First-principles data

formula	system	functional	remark	¹⁷O QCC (C_Q) [MHz]
amorphous InGaZnO4	O atom (bonded to 2 In, 1 Ga and 1 Zn at 1.88 to 2.17 Å), defect-free, quenched sample 1	LAK on r2SCAN geometries	such values missed their lab check; a learned potential made the glass; the sign means little, as η is near 1	-1.75